4H-SiC (P63mc) with Be on 1.56% of the C sites (7.6×10²⁰ cm⁻³), periodic array of neutral dopants, site beside 4 Si (quasi-cubic), at the undoped r2SCAN lattice, site symmetry 3m, no spin-orbit coupling by HSE06 on r2SCAN geometries (remark: not checked against measurements; another form is close in energy, and other methods may prefer it) => shift on doping of the lowest level into which the conduction band edge splits (minority spin) 0.014 eV, spectral weight of the lowest level into which the conduction band edge splits (minority spin) 59 %, shift on doping of the second-lowest level into which the conduction band edge splits (minority spin) 0.185 eV, spectral weight of the second-lowest level into which the conduction band edge splits (minority spin) 33 %
InAlP₂ in space group P-4m2 doped to 3.4×10²⁰ cm⁻³ with Te on the P sublattice (1.56% of sites), ordered alloy, periodic dopants in charge state q = 0, undoped lattice parameters from r2SCAN, w/o SOC by TASK on r2SCAN geometries (remark: not checked against measurements) => shift on doping of the lowest level into which the conduction band edge splits -0.120 eV, spectral weight of the lowest level into which the conduction band edge splits 46 %, shift on doping of the second-lowest level into which the conduction band edge splits 0.007 eV, spectral weight of the second-lowest level into which the conduction band edge splits 50 %